Simulation summary

1. PtAu3 (R-3m), element: Pt: r2SCAN, with a core hole mean Pt 4f7/2 core-level binding energy from core-hole calculations 70.73 eV, site-to-site spread in Pt 4f7/2 binding energy (max − min) 0.00 eV
2. Hg2CdZnS4 (I-4), temperature: 300: r2SCAN+rVV10 LTC in the direction of easiest heat flow at 300 K from the phonon Boltzmann equation at the r2SCAN level 0.74 W m⁻¹ K⁻¹, average LTC at 300 K excluding isotope scattering, from r2SCAN Boltzmann transport calculations 0.73 W m⁻¹ K⁻¹, 4ph share of heat-carrying phonon scattering at T = 300 K in vdW-corrected r2SCAN 35 %, cutoff MFP giving half of the total lattice thermal conductivity at 300 K by the BTE with the r2SCAN meta-GGA 7.8 nm, aa component of the lattice thermal conductivity tensor at 300 K (BTE with r2SCAN force constants) 0.74 W m⁻¹ K⁻¹, phonon thermal conductivity along b at 300 K from r²SCAN Boltzmann transport calculations 0.74 W m⁻¹ K⁻¹
3. Ca2CdBi2 (Pm): DFT (r2SCAN) E_f -0.80 eV per atom
4. Cu3AuO2 (R-3m), temperature: 300: r2SCAN+U lattice thermal conductivity along the most conductive direction at 300 K (BTE, r2SCAN+U) 3.01 W m⁻¹ K⁻¹, average lattice thermal conductivity of the isotopically pure crystal at 300 K (BTE, r2SCAN+U) 2.71 W m⁻¹ K⁻¹, Γ_4ph/Γ_total of heat-carrying phonons at 300 K (r2SCAN+U, BTE) 27.2 %, MFP above which phonons contribute half of κL at 300 K from the Boltzmann transport equation with r²SCAN+U 5.1 nm, lattice thermal conductivity along the a axis at 300 K from the Boltzmann transport equation with r2SCAN+U 3.01 W m⁻¹ K⁻¹, r2SCAN+U phonon thermal conductivity in the b direction at 300 K from the Boltzmann transport equation 3.01 W m⁻¹ K⁻¹
5. GdMgRuB6 (P2/m): hybrid DFT (HSE06) theoretical band gap 0.00 eV
6. Mg2Zn3Ti5O15 (R-3): r2SCAN+U G-modulus 76 GPa, E 202 GPa
7. Au6Sn5 (C2/c): DFT (r2SCAN) volume per atom 22.7 Å^3/atom
8. MgAu4Zn3 (R-3m): DFT (r2SCAN) root mean square Fermi velocity 13.93 10⁵ m/s, a-axis plasma frequency 8.68 eV, plasma frequency ωp along b 8.68 eV, unscreened plasma frequency along c 8.06 eV
9. silicon ditelluride (I-42d): DFT (r2SCAN) ε_elec from r2SCAN 7.63
10. YZrPd6 (Fm-3m), pair: Y Zr: a learned potential, in random cells that it relaxed and DFT didn't ordering energy ΔE_ord from a machine-learned interatomic potential, in cells optimised with that potential and not with DFT -5 meV atom⁻¹
11. MgAu2O4 (P2_1/c): Meep, on r2SCAN with the gap of HSE06 wire-grid polarizer extinction ratio at 193 nm 21.8 dB, transmittance of the wire-grid polariser at a wavelength of 193 nm 28 %
12. BaWNF5 (Cm): hybrid DFT (HSE06) static dielectric constant ε0 10.7
13. CdSnIrO6 (P312), temperature: 300: Boltzmann equation in r2SCAN mean fractional phonon linewidth at T = 300 K from r²SCAN Boltzmann transport calculations 1.47 %, r2SCAN BTE coherent share of κ_lat at 300 K 2.57 %
14. MgCu2Ge (Cmcm): DFT (r2SCAN) volume per atom 15.2 Å^3/atom
15. Mg3Sb2 (P213): r2SCAN+rVV10 E_f -0.43 eV per atom [measured: Mg3Sb2 (P-3m1): formation enthalpy -68.1 kcal/mol]
16. C1b MgAgAs, (331) face: DFT-PBEsol specific surface energy 0.65 J m⁻²